Simulation summary

r2SCAN predicts that Ag3Pm5 in #123 has an enthalpy of formation of -0.21 eV/atom.